diamond (carbon), substitutional O atom adjacent to a substitutional As atom, charge +1, Cs symmetry, atom: the defect's O, with 2 C and 1 As as neighbours by r2SCAN → on-site IFC along the stiffest principal axis (rest of the lattice fixed) 45.0 eV/Å², middle eigenvalue of the on-site force-constant matrix with all other atoms held fixed 40.4 eV/Å², minimum principal value of the onsite force-constant tensor Φ_ii (all other atoms clamped) 14.2 eV/Å²
the gas-phase dissociative electron attachment e⁻ + CoCp(PH3) → Co(PH3)⁻ (rearranged) + Cp by CCSD(T)//ωB97X-D3(BJ) (remark: not checked against measurements; some of this molecule's thresholds have a large triples correction) → thermodynamic threshold (T = 0 K) 3.21 eV
BN (F-43m), Be on B's site next to a vacancy of N, charge 0, atom: B with 3 N at 1.53 Å, 1.6 Å from the defect by r2SCAN ΔSCF (remark: such values missed their lab check, which had only other elements) → binding-energy shift of the B 1s photoemission peak from its position in the defect-free material -0.37 eV, B 1s initial-state CLS vs. defect-free bulk 0.49 eV, final-state relaxation contribution to the B 1s BE shift from the perfect-lattice value -0.86 eV
O interstitial at SiO2/polar Al0.25Ga0.75N interfaces, 0.3 Å into the amorphous SiO2 from interface 2, the N face, (000-1), of Al0.25Ga0.75N against SiO2, bonded to 1 Ga + 1 O + 1 Si at charge +2, bonded to 1 Ga + 1 Si at charge -2 by TASK (remark: one site in one model; the defect moves or rebonds away from this site; not converged with the cell's size; an unsure charge correction; its depth differs with its charge; the same calculation in HSE06 missed its lab check) → disproportionation energy U_eff for 2 D^q → D^(q+1) + D^(q−1), q = -1 -2.10 eV